diamond-cubic Ge, substitutional Cd, at the measured lattice, charge 0, spin 1, about C3v symmetry, nucleus: Ge with 4 Ge at 2.45 Å, 6.12 Å from the atom with the most spin, mean of 6 alike / DD-PBE0 on HSE06 geometries (remark: probably depends on the cell's size; sensitive to the k-mesh; the isotropic part lacks core polarization) / ⁷³Ge isotropic HF parameter a -0.18 MHz / ⁷³Ge anisotropic hf coupling A_aniso (A∥ = A_iso + 2A_aniso) -0.57 MHz
zinc-blende SiGe, Ir at the Si position, an ordered alloy, charge 0, spin 1/2, about C3v symmetry, nucleus: Ge with 4 Si at 2.40 to 2.41 Å, 6.13 Å from the atom with the most spin, mean of 3 alike / PBEsol on HSE06 geometries (remark: the isotropic part lacks core polarization) / ⁷³Ge isotropic HF parameter a -13.9 MHz / ⁷³Ge anisotropic hf coupling A_aniso (A∥ = A_iso + 2A_aniso) -0.60 MHz
α-quartz GeO2, Hf at the Ge position, charge +1, spin 1/2, about C1 symmetry, nucleus: Ge with 4 O at 1.73 to 1.76 Å, 3.59 Å from the atom with the most spin / DD-PBE0 on HSE06 geometries (remark: the isotropic part lacks core polarization) / ⁷³Ge isotropic HF parameter a 0.99 MHz / ⁷³Ge anisotropic hf coupling A_aniso (A∥ = A_iso + 2A_aniso) -0.05 MHz